DFT results

ZnNaRbS$_{2}$ [C2/c, #15] by r2SCAN+rVV10 → Na quadrupolar coupling constant C$_{Q}$ (absolute value) 2.67 MHz, highest nuclear quadrupole resonance frequency of sodium 1.34 MHz, electric field gradient V$_{zz}$ at Zn -2.60 ×10²¹ V/m², η of the EFG at Zn 0.27, Zn quadrupolar coupling constant C$_{Q}$ (absolute value) 7.67 MHz, highest nuclear quadrupole resonance frequency of zinc 2.27 MHz
KCsAsP$_{2}$ [Fmmm, #69] by r2SCAN+rVV10 → K quadrupolar coupling constant C$_{Q}$ (absolute value) 2.20 MHz, highest nuclear quadrupole resonance frequency of potassium 1.15 MHz, electric field gradient V$_{zz}$ at As -17.8 ×10²¹ V/m², η of the EFG at As 0.69, As quadrupolar coupling constant C$_{Q}$ (absolute value) 134 MHz, highest nuclear quadrupole resonance frequency of arsenic 71.8 MHz
ZnRh$_{2}$Fe [P4/mmm, #123] by DFT-r2SCAN → Zn quadrupolar coupling constant C$_{Q}$ (absolute value) 0.719 MHz, highest nuclear quadrupole resonance frequency of zinc 0.216 MHz
C$_{15}$H$_{9}$ClO [P2$_{1}$, #4] by r2SCAN+rVV10 → Cl quadrupolar coupling constant C$_{Q}$ (absolute value) 67.1 MHz, highest nuclear quadrupole resonance frequency of chlorine 33.6 MHz
MnBeCsSe$_{3}$ [Cmcm, #63] by r2SCAN+rVV10 → Be quadrupolar coupling constant C$_{Q}$ (absolute value) 0.194 MHz, highest nuclear quadrupole resonance frequency of beryllium 0.098 MHz, electric field gradient V$_{zz}$ at Mn 2.31 ×10²¹ V/m², η of the EFG at Mn 0.12, Mn quadrupolar coupling constant C$_{Q}$ (absolute value) 18.4 MHz, highest nuclear quadrupole resonance frequency of manganese 5.52 MHz
LaAu4Zn2Al [R-3m] by DFT-r2SCAN → Zn quadrupolar coupling constant C$_{Q}$ (absolute value) 9.04 MHz, highest nuclear quadrupole resonance frequency of zinc 2.71 MHz, electric field gradient V$_{zz}$ at Al 0.64 ×10²¹ V/m², η of the EFG at Al 0.00, Al quadrupolar coupling constant C$_{Q}$ (absolute value) 2.28 MHz, highest nuclear quadrupole resonance frequency of aluminum 0.683 MHz
KH2C10O8S4 [P-1] by DFT-r2SCAN → H quadrupolar coupling constant C$_{Q}$ (absolute value) 0.038 MHz, highest nuclear quadrupole resonance frequency of hydrogen 0.036 MHz
AlCuIBr$_{3}$ [P1, #1] by r2SCAN+rVV10 → Al quadrupolar coupling constant C$_{Q}$ (absolute value) 0.658 MHz, highest nuclear quadrupole resonance frequency of aluminum 0.193 MHz, electric field gradient V$_{zz}$ at I 40.6 ×10²¹ V/m², η of the EFG at I 0.82, I quadrupolar coupling constant C$_{Q}$ (absolute value) 675 MHz, highest nuclear quadrupole resonance frequency of iodine 184 MHz
Ba2MgAgZn2 [Ibam] by DFT-r2SCAN → Mg quadrupolar coupling constant C$_{Q}$ (absolute value) 5.73 MHz, highest nuclear quadrupole resonance frequency of magnesium 1.53 MHz, electric field gradient V$_{zz}$ at Ag 6.52 ×10²¹ V/m², η of the EFG at Ag 0.51, electric field gradient V$_{zz}$ at Zn -1.70 ×10²¹ V/m², η of the EFG at Zn 0.26
Rh$_{2}$MnMgC [P4/mmm, #123] by DFT-r2SCAN → Mn quadrupolar coupling constant C$_{Q}$ (absolute value) 97.0 MHz, highest nuclear quadrupole resonance frequency of manganese 29.1 MHz, electric field gradient V$_{zz}$ at Rh 4.42 ×10²¹ V/m², η of the EFG at Rh 0.36, electric field gradient V$_{zz}$ at C -1.20 ×10²¹ V/m², η of the EFG at C 0.00
C$_{2}$H$_{4}$ClF$_{6}$OSb [P2$_{1}$/c, #14] by r2SCAN+rVV10 → O quadrupolar coupling constant C$_{Q}$ (absolute value) 7.65 MHz, highest nuclear quadrupole resonance frequency of oxygen 2.20 MHz, electric field gradient V$_{zz}$ at Cl 33.9 ×10²¹ V/m², η of the EFG at Cl 0.57, Cl quadrupolar coupling constant C$_{Q}$ (absolute value) 66.9 MHz, highest nuclear quadrupole resonance frequency of chlorine 35.2 MHz
LaSr$_{2}$Te$_{3}$ [P-3m1, #164] by r2SCAN+rVV10 → La quadrupolar coupling constant C$_{Q}$ (absolute value) 1.10 MHz, highest nuclear quadrupole resonance frequency of lanthanum 0.235 MHz